crystal; functional; remark; reaction energy E_rxn, non-interacting separate adsorbates [eV]
CH₃(a) → CH₂(a) + H(a) on the Ru(10-15) facet; rev-vdW-DF2; not checked against measurements; -0.12